Crystal, System, Functional, Shortest Ta-Cl distance (center to ligand) [Å], Longest Ta-Cl distance (center to ligand) [Å], Ta-O distance [Å], Smallest Cl-Ta-Cl angle [degrees], Largest Cl-Ta-Cl angle [degrees], Smallest Cl-Ta-O angle [degrees]
gaseous TaCl4(OSiMe3)⁻, "doublet, anion of: tetrachloro(trimethylsiloxo)tantalum", ωB97X-D3(BJ), 2.361, 2.440, 1.871, 88, 176, 91